Q: What does MACE-MPA-0 (machine-learned potential) give for Ba₃HfTi₂O₉ (space group No. 164)?
A: The K0 is 164 GPa.

Q: What does PET-OMAD-S (machine-learned potential) give for PbSi₆C₇ (space group No. 119)?
A: The K0 is 193 GPa.

Task: estimate the PET-OMat-S (machine-learned potential) result for YScPdAg (space group No. 38).
Answer: K0 76 GPa

Q: What does DFT-PBEsol give for SrAg₂GaSi (space group No. 107)?
A: The K0 is 74 GPa.

Q: What does DFT-PBEsol give for BaSrBiTaO6 (space group R3)?
A: The K0 is 122 GPa.

Task: estimate the DFT-PBEsol result for MgCdO₂ (space group No. 59).
Answer: K0 151 GPa

Task: estimate the DFT (LDA) result for CdAl₂GeSbAs₃ (space group No. 8).
Answer: K0 65 GPa

Q: What does MACE-MPA-0 (machine-learned potential) give for La₄Pd₃O₈ (space group No. 139)?
A: The K0 is 125 GPa.

Task: estimate the PET-OMat-S (machine-learned potential) result for Sc₁₀CuAu (space group No. 139).
Answer: K0 55 GPa

Q: What does PET-MAD-S 1.6 (machine-learned potential) give for KRb₂Cu₃AsP (space group No. 160)?
A: The K0 is 30 GPa.

Task: estimate the DFT-PBEsol result for MgPt₂In (space group No. 63).
Answer: K0 153 GPa

Task: estimate the DFT-PBEsol result for BaCo₂Sb₂ (space group No. 139).
Answer: K0 65 GPa

Q: What does DFT-PBEsol give for Sr3PdAl3Ge2 (space group P-62m)?
A: The K0 is 60 GPa.

Task: estimate the DFT-PBEsol result for V₄Co₄SiGe₃ (space group No. 215).
Answer: K0 199 GPa

Task: estimate the MACE-MPA-0 (machine-learned potential) result for Ba₂SrMgS₄ (space group No. 10).
Answer: K0 47 GPa

Task: estimate the DFT-PBEsol result for InGa5P5Sb (space group P3m1).
Answer: K0 71 GPa

Task: estimate the DFT-PBEsol result for YZr2Rh3 (space group P4/mmm).
Answer: K0 142 GPa

Q: What does DFT-PBEsol give for ScZrRuCu (space group No. 216)?
A: The K0 is 146 GPa.

Q: What does DFT-PBEsol give for PbCd₃Se₄ (space group No. 8)?
A: The K0 is 34 GPa.

Task: estimate the LDA+SOC result for Sc2YAlN4 (space group P3m1).
Answer: K0 153 GPa

Task: estimate the PET-MAD-S 1.6 (machine-learned potential) result for AgAl₃Bi₂Te₂ (space group No. 115).
Answer: K0 45 GPa

Q: What does DFT-PBEsol give for ScZrLiZn (space group No. 99)?
A: The K0 is 56 GPa.

Q: What does PET-OMat-S+D3(BJ) (machine-learned potential) give for Mg₂CdHg₄S₇ (space group No. 160)?
A: The K0 is 56 GPa.

Q: What does DFT-PBEsol give for NiPdO₂ (space group No. 98)?
A: The K0 is 195 GPa.

Task: estimate the PET-OMAD-S (machine-learned potential) result for Pt₂MgGa (space group No. 123).
Answer: K0 148 GPa

Q: What does hybrid DFT (HSE06) give for Ba2ZnGe (space group Fm-3m)?
A: The K0 is 27 GPa.

Task: estimate the DFT-PBEsol result for BaEu₄La (space group No. 123).
Answer: K0 16 GPa

Q: What does PET-OMAD-S (machine-learned potential) give for CdZn₃O₄ (space group No. 215)?
A: The K0 is 132 GPa.

Q: What does DFT-PBEsol give for NbNiPt₂ (space group No. 59)?
A: The K0 is 267 GPa.

Q: What does AFQMC give for rock-salt BaO (space group Fm-3m)?
A: The K0 is 79 GPa.
In experiments on it, the bulk modulus is 66.2 GPa (halite, isothermal).

Task: estimate the SevenNet-0 (machine-learned potential) result for RhIn₂ (space group No. 140).
Answer: K0 98 GPa

Task: estimate the DFT-PBEsol result for Cu₂ZnPbS₂Se₂ (space group No. 42).
Answer: K0 67 GPa